{"formula": "Ba3Ag4Bi4", "sg": "Immm", "case": "(011) surface, ending in Ba over Ag and Bi", "xc": "r2SCAN+rVV10", "E_surf [J m-2]": 0.6}
{"formula": "diamond (carbon)", "case": "Mg interstitial defect", "xc": "DD-RSH-CAM", "remark": "further charges may be stable", "(+2/+1) thermodynamic transition level above the valence band edge [eV]": 2.50, "(+2/+1) thermodynamic transition level below the conduction band edge [eV]": 3.08, "(+1/0) thermodynamic transition level above the valence band edge [eV]": 3.25, "(+1/0) thermodynamic transition level below the conduction band edge [eV]": 2.32}
{"formula": "CuInSeS", "sg": "Cc", "case": "F on S's site", "xc": "HSE06", "(+1/0) thermodynamic transition level above the valence band edge [eV]": 0.99, "(+1/0) thermodynamic transition level below the conduction band edge [eV]": 0.01}
{"formula": "cobalt sulfoantimonide (CoSbS)", "sg": "Pbca, orthorhombic", "case": "(010) surface, terminated by Sb over Co", "xc": "r2SCAN", "vertical relaxation of surface antimony (negative towards the centre of the slab) [Å]": 0.03}